Calculated properties

r2SCAN run on RaCaCO3F2 [P63/mmc] finished: formation energy per atom = -3.1 eV per atom
r2SCAN run on Sn2Pd2NbSc [I-42d] finished: formation energy per atom = -0.7 eV per atom
r2SCAN run on GaAsO4 [C2221] finished: formation energy per atom = -1.6 eV per atom; vs experiment: GaAsO4 (P3121): formation enthalpy = -240.6 kcal/mol (298 K)
r²SCAN+rVV10 run on HgPdF4 [I4/mcm] finished: formation energy per atom = -1.5 eV per atom
r2SCAN run on YGa6 [P4/nbm] finished: formation energy per atom = -0.3 eV per atom
r²SCAN+rVV10 run on potassium chloropalladite [P4/mmm] finished: formation energy per atom = -1.7 eV per atom; vs experiment: formation enthalpy = -1095 kJ/mol (298.15 K)
r²SCAN+D4 run on BiGdLi2I6 [P21/m] finished: formation energy per atom = -1.2 eV per atom
HSEsol run on LiAlSiTe4 [I-4] finished: formation energy per atom = -0.5 eV per atom